First-principles data

Task: estimate the r2SCAN+D3(BJ) result for BiSb₃P₄S₄ (P1).
Answer: mean bond length at the Bi site for 2-fold coordination 2.642 Å

Task: estimate the r²SCAN result for Ba₂Ca₂Zn₂Bi₃As (Cm).
Answer: mean bond length at the Bi site for 2-fold coordination 2.859 Å and mean bond length at the As site for 2-fold coordination 2.677 Å